{"compound": "Ba2LuPO6", "space_group": "Fm-3m", "method": "PBEsol", "shear modulus (Hill average) [GPa]": 102.7, "Young's modulus (Hill average) [GPa]": 256.4, "elastic constant C11 [GPa]": 294.6, "elastic constant C12 [GPa]": 107.7, "elastic constant C44 [GPa]": 109.3}
{"compound": "BeZn4Se3Te2", "space_group": "Imm2, #44", "method": "PET-OMat-S (machine-learned potential)", "shear modulus (Hill average) [GPa]": 27.78, "Young's modulus (Hill average) [GPa]": 70.85, "Poisson's ratio (Hill average)": 0.275, "longitudinal speed of sound in a polycrystal [km/s]": 4.169, "transverse speed of sound in a polycrystal [km/s]": 2.322, "elastic Debye temperature [K]": 264.8}